Computed values

When substitutional Ir on the Al site (IrAl) in ordered Ga0.75Al0.25P (P-43m, no. 215) (alloy with ordered site occupancies) is calculated with DD-RSH-CAM, the distance from the Ir atom to its nearest neighbour, P (charge +2) is 2.25 Å, the displacement of the Ir atom from the lattice site (charge +2) is 0.01 Å, the distance from the Ir atom to its nearest neighbour, P (charge +1) is 2.27 Å, the displacement of the Ir atom from the lattice site (charge +1) is 0.10 Å, the distance from the Ir atom to its nearest neighbour, P (charge 0) is 2.27 Å and the displacement of the Ir atom from the lattice site (charge 0) is 0.25 Å.

We ran HSE06 on substitutional Ir on the Al site (IrAl) in ordered Ga0.25Al0.75P (P-43m, no. 215) (alloy with ordered site occupancies) and found that its distance from the Ir atom to its nearest neighbour, P (charge -2) is 2.30 Å and its displacement of the Ir atom from the lattice site (charge -2) is 0.15 Å.